LiNi3O6 (#146) / r2SCAN / volume 8.6 A^3/atom
Ca2NiGe (#63) / r2SCAN / enthalpy of formation -0.46 eV/atom